First-principles data

DFT-r2SCAN gives BaSb (No. 12) an atomic volume of 40.3 Å³/atom. DFT-r2SCAN gives CrSn2Te2F2 (No. 115) (+1.5% biaxial strain in the (001) plane) (remark: not the ground state) a magnetization M of 0.00 Bohr magnetons per atom. r2SCAN+rVV10 gives C5FeO5 (No. 15) (remark: doubtful) a harmonic average of the effective mass of holes over crystal directions of 5.964 m0. PBEsol+DMFT predicts that CoZnCsH6 (No. 149) has a highest long-lived on-site d-electron moment in the paramagnetic (PM) phase of 0.000 Bohr magnetons and a maximum instantaneous local moment of a d shell of 1.188 Bohr magnetons. SevenNet-l3i5 (machine-learned potential) predicts that TiYF6 (No. 225) has an E_form of -3.72 eV atom⁻¹. DFT-PBEsol gives AlCoNO (No. 26) (remark: not the ground state) an E_form of -1.12 eV atom⁻¹. DFT-PBEsol gives Pd5Si (No. 12) an atomic volume of 14.2 Å³/atom. DFT-HSE06 gives SrBaNa2B2O6 (No. 8) (-2% biaxial strain in the (100) plane) a calculated E_g (direct) of 5.526 eV, an energy relative to the unstrained structure of 5.155 meV atom⁻¹ and an average in-plane stress (tensile positive) of -3.077 GPa. PBE+U gives CrK2Si3O9 (No. 1) a magnetization M of 0.13 Bohr magnetons per atom. DFT-r2SCAN gives TiMoV2N4 (No. 187) an E_form of -1.14 eV atom⁻¹. DFT (LDA) predicts that LaCsSeTe (No. 160) has a harmonic average of the effective mass of holes over crystal directions of 0.544 m0. vdW-DF2 predicts that In4HgAs4Se (No. 160) has an atomic volume of 32.8 Å³/atom. TASK gives PtSrCl6 (No. 166) (on the lattice of SrPtBr6) (remark: doubtful) a harmonic average of the effective mass of holes over crystal directions of 4.601 m0. DFT-r2SCAN predicts that Zn3Hg3S5Se (P1) has a m_e* of 0.11 m0. DFT (LDA) predicts that Zr2NiGeSi (C2/m) (+2.4% biaxial strain in the (001) plane) has a N(E) within ~0.2 eV of E_F of 0.529 states/eV per atom. DFT-HSE06 predicts that Pb6SSeTe4 (No. 8) has an atomic volume of 32.6 Å³/atom.